First-principles data

dissociation of adsorbed Si2H6 into 2 adsorbed SiH3 on Mo(110) at an O precoverage of 10.7 nm⁻² (1.12 nm² of surface per periodic cell) was studied in RPBE//rev-vdW-DF2 (remark: the layer rearranges into a higher form than its reference, and a lower one may exist; an adsorbed state may be short-lived; the layer has a lower arrangement that the search missed), where its Ea,rev (from separately adsorbed products) equals 2.19 eV.